Simulation summary

When Cr on the La site in hexagonal La$_{2}$O$_{3}$ in P$\bar{3}$m1, #164 (M$_{tot}$ = 2 μ_B at q = +1, M$_{tot}$ = 3 μ_B at q = 0) is calculated with HISS, the mass-weighted atomic displacement between the relaxed +1 and 0 charge states is 2.85 amu^½ Å and the ΔR$_{max}$ between charge states +1 and 0 is 0.24 angstrom.

We ran HSE06 on r2SCAN geometries on an La atom dissolved interstitially in amorphous GeO$_{2}$ (charge q = +3, E$_{F}$ − E$_{VBM}$ = E$_{g}$/2, mean of the per-cell minimum-energy sites) (remark: not checked against measurements; a learned potential made the glass) and found that its solution energy relative to a free La atom is -9.92 eV.

We ran harmonic transition-state theory on optB88-vdW//rev-vdW-DF2 on CCNH(ads) → CCN(ads) + H(ads) on the Pt(111) surface (remark: the same calculation in rev-vdW-DF2 missed its lab check on barriers) and found that its decadic logarithm of the forward rate coefficient in s⁻¹ at 200 °C is 3.8, its decadic logarithm of the forward rate coefficient in s⁻¹ at 300 °C is 5.4, its decadic logarithm of the forward rate coefficient in s⁻¹ at 400 °C is 6.6 and its log10 of the reverse rate constant in s⁻¹ at 300 °C, per site at unit coverages is 3.3.

We ran PBEsol ΔSCF on r2SCAN+rVV10 geometries on a Zr atom (in C7H12NOZr; bonded to O, N and 5 C, and to O of the surface) of the adsorbed product of the step O-Zr(C5H5)(NMe2)2* + H2O → O-Zr(C5H5)(NMe2)(OH)* + HNMe2 (earlier: ZrCp(NMe2)3 binds at O-H and loses NMe2 as HNMe2) on amorphous Ta2O5 with 4.7 OH per nm² (coverage 0.79 per nm²) (remark: its lab check passed, but had no case like this; one small patch, and a learned potential made the glass; the surface is metastable, as it has a lower form; its calibration, in a metal, may not carry over; the product may have lower forms; less sure for a transition metal in a compound) and found that its Zr 3d5/2 BE (vs. E$_{vac}$ of the adsorbate-free surface, one-point calibration to experiment) is 185.56 eV.

We ran PBEsol ΔSCF on r2SCAN+rVV10 geometries on an O atom (bonded to Ru, and to Si of the surface; one of 2 alike) of intact adsorbed RuO4 on Si0.5Ge0.5(100), with OH on each dimer's Si and H on its Ge, on alternate sides of the row (coverage 0.82 per nm²) (remark: its lab check passed, but had no case like this; one random arrangement of the alloy; at best metastable, as a reacted form is lower; a bond of the surface opens; less sure, as electrons probably drifted into a level that the hole pulls down) and found that its O 1s BE (vs. E$_{vac}$ of the adsorbate-free surface, one-point calibration to experiment) is 535.04 eV.

When an O atom (in C8H18HfO2; bonded to C and Hf) of the adsorbed product of the step O-H* + O-Hf(OtBu)3* → (O)2Hf(OtBu)2* + tBuOH (earlier: Hf(OtBu)4 binds at O-H and loses OtBu as tBuOH) on ($\bar{1}$11)-oriented monoclinic HfO$_{2}$ after surface hydroxylation (2.3 × 10¹⁴ terminal and 2.3 × 10¹⁴ bridging OH groups/cm²) (surface coverage 0.76 nm⁻²) is calculated with HSE06 ΔSCF on r2SCAN+rVV10 geometries (remark: not checked against measurements; the product may have lower forms), the core-level O 1s binding-energy shift (relative to O bonded to C and Hf in gaseous Hf(OtBu)4) is -0.17 eV.

When oxygen vacancy with incorporated fluorine near the interface between amorphous Al$_{2}$O$_{3}$ and the amorphous SiO$_{2}$ beneath it (0.5 angstroms inside the SiO$_{2}$ (amorphous) from interface 1) is calculated with HISS (remark: one site in one model; a metastable level in HSE06; includes a wider rearrangement of the stack; the same calculation in HSE06 missed its lab check), the ε(+1/0) − E$_{VBM}$, a-Al$_{2}$O$_{3}$ is 5.72 eV and the ε(0/-1) − E$_{VBM}$, a-Al$_{2}$O$_{3}$ is 4.35 eV.

When an ordered monolayer of the phosphonic acid C7H9O3P (R-PO(OH)2 → RPO3H* + ½ H2, R = benzyl) on clean Ta(110) single-crystal surface (coverage 3.72 molecules nm⁻², 2 per surface cell) is calculated with optB88-vdW on rev-vdW-DF2 geometries (remark: this kind of calculation missed its lab check; such changes were mostly too negative; noisy by about 0.05 eV), the work function shift relative to the uncoated surface is -2.19 eV.

When Zn on the Hf site in ordered Hf$_{0.5}$Zr$_{0.5}$O$_{2}$ in Pc, #7 (M$_{tot}$ = 1 μ_B at q = -1, M$_{tot}$ = 0 μ_B at q = -2) is calculated with r2SCAN meta-GGA (remark: one charge is never the lowest (negative U); such values missed their lab check), the effective phonon energy at charge -1, -1/-2 configuration coordinate is 27 meV, the ΔE$_{rel}$ at q = -2, initial geometry q = -1 is 1.06 eV, the Huang–Rhys factor for lattice relaxation after the charge-state change -1 → -2, evaluated in charge state -2 is 24, the effective phonon energy at charge -2, -1/-2 configuration coordinate is 37 meV and the emission bandwidth at 0 K for electron capture by a center of charge -1 is 0.55 eV.

We ran r2SCAN meta-GGA on a single additional Cd atom in ZrN in Fm$\bar{3}$m, #225 (on a N site, having kicked out the N atom) and found that its Cd Bader charge is -0.80 e, its local magnetic moment on Cd is 0 μ_B, its V$_{rel}$ is 28.8 Å^3, its shortest cadmium-nitrogen distance is 2.05 angstrom and its shortest cadmium-zirconium distance is 2.49 angstrom.

We ran ωB97M-V/SMD//B3LYP-D4 with no outer waters on the aqueous conversion of [CoI2(H2O)4] (octahedral, quartet) to [CoI2(H2O)2] (tetrahedral, quartet) (any H2O consumed or released counted as liquid water) (remark: not checked against measurements) and found that its standard-state Gibbs free energy change (25 °C) is 0.8 kJ/mol.

We ran harmonic transition-state theory on optB88-vdW//rev-vdW-DF2 on the reaction Al(CH3CH(CH2)CH3)3* → Al(CH3CH(CH2)CH3)2* + CH3CH(CH2)CH3* on Al/Sc-terminated Al3Sc(111) precovered with 2.5 CH3CH(CH2)CH3 per nm² (surface cell area 2.03 nm²) (remark: the same calculation in rev-vdW-DF2 missed its lab check on clean surfaces' barriers; any barrier to entering the layer is left out; may be too fast, as any rise to the separated fragments isn't counted) and found that its log10 of the reactive sticking coefficient at 300 °C, neglecting site blocking by the layer is -0.1.

We ran r2SCAN with half a core hole on an O atom (neighbours Ga at 1.90 Å (which has 5 O), Ga at 1.99 Å (5 O), In at 2.22 Å (6 O), In at 2.37 Å (6 O)) in amorphous In-Ga-Zn-O (In:Ga:Zn = 2:3:1) (no defects, quench #2, broadening = 1 eV, energy calibrated to expt. ZnO peak) (remark: not checked against measurements; a learned potential made the glass) and found that its peak absorption cross section at the oxygen K edge (1st peak out of 3) is 1.75 Mb, its O K-edge absorption cross section at the 2nd of 3 peaks is 0.83 Mb and its O K-edge XANES peak cross-section (peak 3 of 3) is 0.87 Mb.

We ran r2SCAN+rVV10 on the 8-formula-unit BaZrO$_{3}$ perovskite supercell with 1 Ge substituted for Zr (stress-free, space group Pm-3m) (remark: not checked against measurements; its symmetry isn't settled) and found that its mean Ba–X distance (X = bonded atom) is 2.940 angstrom, its min. Ba bond length is 2.904 angstrom, its CN_eff(Ba) is 12.0, its Δr$_{max}$(Ba) from the ideal site is 0.05 angstrom, its mean Zr–X distance (X = bonded atom) is 2.091 angstrom and its min. Zr bond length is 2.069 angstrom.

We ran PBEsol ΔSCF on r2SCAN+rVV10 geometries on a C atom (bonded to H, N and C; C-N 1.34 Å, C-C 1.41 Å) of intact adsorbed pyrrole on bare (100)-oriented germanium surface with asymmetric dimers in a primitive (2×2) pattern (surface coverage 0.78 nm⁻²) (remark: not checked against measurements; less sure, as electrons probably drifted into a level that the hole pulls down) and found that its core-level C 1s binding-energy shift (relative to C bonded to H, N and C in gaseous pyrrole) is -0.53 eV.

We ran harmonic transition-state theory on r2SCAN+rVV10//rev-vdW-DF2 on the reaction Rh(EtCp)(chd)* → Rh(cyclo[CH2CHCHCHCHCH])(EtCp)* + H* on Rh(111) (chd: 1,3-cyclohexadiene) (remark: the same calculation in rev-vdW-DF2 missed its lab check on barriers; an adsorbate's ring lies on the surface, and has nearly left its metal; the slab's lower magnetic state isn't used) and found that its log10 of the reverse rate constant in s⁻¹ at 300 °C, per site at unit coverages is -16.3.

We ran GGA-PBEsol on the Σ11 (113)[1-10] symmetric tilt grain boundary in fluorite NiSi2 (42-site bicrystal supercell, smallest width 3.8 Å, 12 Å between boundaries, stretched along the boundary normal at 0 K with lateral dimensions fixed, 450 eV energy cutoff) (remark: not checked against measurements; a rearranged structure's, as it gave way in part first, so it may depend much on the loading steps; usually a few % past an instability) and found that its ideal tensile strength σ$_{max}$ (peak normal stress) is 20.2 GPa.

When an In atom (bonded to 3 Cu of the surface) of reacted InI3 (split into In (on Cu) and 3 × I (on Cu)) on uncovered (111) face of copper (surface coverage 1.14 nm⁻²) is calculated with r2SCAN ΔSCF on r2SCAN+rVV10 geometries (remark: not checked against measurements; other products may be lower), the work-function-corrected In 3d5/2 binding energy shift vs. In with 3 bonded I neighbours in InI$_{3}$ vapour (Φ of the adsorbate-free surface added) is -3.45 eV, the In 3d5/2 binding-energy shift excluding final-state relaxation, with the pre-adsorption surface work function added (reference: In bonded to 3 I in gas-phase InI$_{3}$) is -0.97 eV and the final-state (FS) term of the In 3d5/2 CLS (ref. In bound to 3 I in InI$_{3}$ gas, adsorbate-free surface WF added) is -2.48 eV.

We ran r2SCAN ΔSCF on r2SCAN+rVV10 geometries on an N atom (in C6H18N3Sn; bonded to 2 C and Sn, and to Ti of the surface; one of 3 alike) of the adsorbed product of the step Sn(NMe2)4 → Sn(NMe2)3* + NMe2* on TiN(100) (clean surface) (surface coverage 0.86 nm⁻²) (remark: not checked against measurements; the product may have lower forms) and found that its N 1s core-level shift excluding final-state screening (vs. N coordinated to 2 C and one Sn in Sn(NMe2)4 gas, adsorbate-free substrate work function added) is 0.38 eV.

When antipolar orthorhombic (Pbca) Hf0.5Zr0.5O2 with Be on 3.12% of the cation sites and compensating vacancies on 1.56% of the O sites (clamped to the polar phase's (111) plane at -2% biaxial strain, in its own lowest orientation, one quasi-random Zr16Hf15BeO63 cell) is calculated with r2SCAN+rVV10 (remark: not checked against measurements), the relative energy with respect to the ferroelectric Pca2_1 film is -16.2 meV per formula unit.

When the formation of CrO(NH$_{2}$NH)(OH)Cl$_{2}$ from CrO$_{2}$Cl$_{2}$ and N$_{2}$H$_{4}$ via gas-phase addition is calculated with PW6B95-D3(BJ)//ωB97X-D3(BJ) (remark: not checked against measurements; spin-contaminated; hybrids probably favor this open-shell state too much), the molar reaction enthalpy Δ$_{r}$H at T = 298 K is -130.5 kJ/mol.

We ran transition-state theory on PBEsol with r2SCAN+rVV10's prefactor on one tantalum atom adsorbed on the bare (0001) face of β-phase Si$_{3}$N$_{4}$ (remark: the same calculation in r2SCAN+rVV10 missed its lab check on barriers; the surface is metastable, as it has a lower form) and found that its jump rate per path along the easiest diffusion direction at 25 °C is 2.1e-49 s⁻¹, its jump rate per path along the easiest diffusion direction at 100 °C is 4.5e-37 s⁻¹, its jump rate per path along the easiest diffusion direction at 250 °C is 4.9e-23 s⁻¹ and its jump rate per path along the easiest diffusion direction at 400 °C is 3e-15 s⁻¹.

When a Zn atom (bonded to 3 O; 3.77 Å from the defect) at an O vacancy holding one H (charge +1; as H on metal; the missing O was bonded to 4 Zn; nearest metals Zn at 1.9 Å, Zn at 2.0 Å, Zn at 2.1 Å, Zn at 2.1 Å and Zn at 3.5 Å) in amorphous In-Zn oxide (In:Zn = 1:5) is calculated with r2SCAN meta-GGA (remark: not checked against measurements; a learned potential made the glass; without the cell's charged background, about 0.2 eV higher per unit of positive charge; with the core hole its sign may differ), the initial-state Zn 1s core-level shift (CLS) from the mean Zn binding energy in the defect-free film is 1.14 eV and the change in the atom's initial-state Zn 1s binding energy on introducing the defect is 0.07 eV.

When a surface Ru atom (bonded to 9 Ru, and to Cl of the adsorbate; 1.2 Å below the adsorbate-free surface's top heavy atom) beside intact adsorbed WOCl4 on Ru(0001) with one hcp-bound O atom per four top-layer Ru atoms (2×2 periodicity) (surface coverage 0.99 nm⁻²) is calculated with PBEsol ΔSCF on r2SCAN+rVV10 geometries (remark: its lab check passed, but had no case like this; at best metastable, as a reacted form is lower), the Ru 3d5/2 BE (vs. E$_{F}$, one-point calibration to experiment) is 279.69 eV and the ΔBE(Ru 3d5/2) vs. the substrate peak is -0.30 eV.

When the band of the rock of CH3 bonded to N (mixed with the antisymmetric deformation of CH3 bonded to N; the highest in wavenumber of 3 such; 4 modes per cell) at the reacting site after the step Ti(NMe2)4 → Ti(NMe2)3* + NMe2* on uncovered (111) face of iridium (cell area 1.0 nm²) is calculated with r2SCAN+rVV10 (remark: not checked against measurements; the product may have lower forms), the infrared band strength per cell for out-of-plane polarisation is 8.0 km/mol.

When an O atom (bonded to 3 In and 1 Zn; 3.41 Å from the defect) at an O vacancy with one H 2.1 Å away (charge -1; as H on metal; the missing O was bonded to 1 Ga and 2 Zn; the metals nearest to the vacant site are Zn at 1.4 Å, Ga at 1.6 Å, Zn at 2.8 Å, Zn at 3.4 Å and Zn at 3.6 Å) in amorphous InGaZnO4 is calculated with HSE06 on r2SCAN geometries (remark: such values missed their lab check; a learned potential made the glass; metals trap two of the electrons, and in HSE06 such forms are almost never as stable as charge +1), the NQCC C_Q for ¹⁷O is 2.51 MHz.

We ran DD-RSH-CAM on Ba on Sn's site in Zn2SnO4 in P4122 (remark: a further charge may be stable) and found that its lowest stable net charge is -2 e.

When a freestanding [100]-oriented nanowire, 0.96 nm in diameter, of Mo$_{3}$Si in Pm$\bar{3}$n, #223 (24-atom Mo$_{18}$Si$_{6}$ repeat unit, axial transport at 300 K) is calculated with RPBE on rescaled r2SCAN geometries (remark: not checked against measurements), the G$_{ball}$ is 6.49 G₀, the area-specific ballistic conductance G$_{bal}$/A is 0.691 ×10¹⁵ S/m², the conductance per unit cross section relative to bulk in the ballistic limit is 0.860, the σ/σ$_{bulk}$ in the constant relaxation time approximation with τ = τ$_{bulk}$ is 0.472 and the majority-spin fraction of the ballistic conductance is 50 %.

When a complex of Ta on the Zr site and Cl on the O site in m-ZrO$_{2}$ (charge -1, spin 1/2, on the O site with 3 Zr at a mean 2.09 Å, about C1 symmetry, nucleus: O with 3 Zr at 2.04 to 2.15 Å, 3.44 Å from the atom with the most spin) is calculated with PBEsol on HSE06 geometries (remark: this charge is never the stable one; the sign means little, as η is near 1), the e²qQ/h for ¹⁷O is -0.41 MHz.

When a regular Al-O bond near the interface of amorphous Al2O3 on SnO(001) (0.4 Å into the amorphous Al2O3 from interface 1, total charge 0, reaction: Al-O + H2 → Al-H + H-O) is calculated with HSE06+D3(BJ) (remark: one path at one site in one model; an end point may not be fully relaxed; may include a change elsewhere in the stack; not checked against measurements), the E$_{IS}$ relative to neutral site + H$_{2}$(g) is 0.80 eV and the E$_{TS}$ relative to neutral site + H$_{2}$(g) is 1.15 eV.

When a complex of B on the Si site and Al on the Si site in α-quartz SiO$_{2}$ in P3$_{2}$21, #154 (charge-state-specific ground-state geometry) is calculated with DD-r2SCAN (remark: the supercell may bias an open shell's anisotropy; not checked against measurements), the P$_{min}$ (q = -1, E$_{F}$ at VBM), lowest principal value of the elastic dipole tensor P$_{ij}$ (P > 0 for expansion) is -3.9 eV, the second-largest principal value of the elastic dipole tensor P$_{ij}$ at q = -1 with the Fermi level at the valence band edge (positive sign for expansion) is -1.0 eV and the most positive principal value of the elastic dipole tensor for charge state -1, Fermi level pinned at the VBM (positive for an expansive defect) is 3.8 eV.

We ran HSE06 on r2SCAN geometries on an O atom (bonded to 4 Ga; to 3 Ga without the defect; 2.56 Å from the defect) at interstitial H (charge -1; as H on metal; nearest metals Zn at 1.7 Å, Ga at 1.7 Å, Zn at 2.8 Å, Ga at 3.1 Å and Ga at 3.1 Å) in amorphous Ga-Zn oxide (Ga:Zn = 5:1) (remark: such values missed their lab check; a learned potential made the glass; usually not the lowest form at this charge; the sign means little, as η is near 1) and found that its NQCC C_Q for ¹⁷O is -1.72 MHz.